tetragonal TaTi(110) slab (P4/mmm, tetragonal), 8.2 Å slab
functional: HSE06
density of electronic states g(E) within roughly 0.2 eV on either side of the Fermi level: 0.740 states/eV per atom